Compound  Space group  Theory  Result
Pd8Si2Bi  C2/m  r²SCAN  electrons per atom (filled shells, Bi 6p) 3.1; band centre from the Fermi level (filled shells, Bi 6p) -3.84 eV
tetragonal SrNi₂Ge₂  P4/nmm  r²SCAN  interband ε2 (0.5 eV) 65; interband ε2 (0.75 eV) 57; interband ε2 (1 eV) 34; interband ε2 (1.25 eV) 24; interband ε2 (1.5 eV) 15; interband ε2 (2 eV) 9.6
triclinic Ni₈SnAs₂  P-1  r²SCAN  plasma frequency 3.03 eV; rms Fermi velocity 2.78 ×10⁵ m/s; resistivity times mean free path 16.1 ×10⁻¹⁶ Ω m²; lowest plasma frequency 2.42 eV; highest plasma frequency 3.69 eV; resistivity times mean free path along best axis 11.2 ×10⁻¹⁶ Ω m²
monoclinic Rb₂KYF₆  -  r²SCAN  elastic constant (C46) -2.0 GPa